Calculated properties

| Formula | Case | Theory | Remark | EIS − E(site⁰) − E(H₂, gas) [eV] |
|---|---|---|---|---|
| O vacancy in the vicinity of the a-SiO₂/a-HfO₂ interface (model no. 2) | 1.0 Å into the amorphous HfO2 from interface 1, total charge 0, reaction: the O vacancy + H2 → 2 H on its cations | RPBE | one path at one site in one model; the H2 is bound to the site; the start is hardly a minimum; not checked against measurements | 0.93 |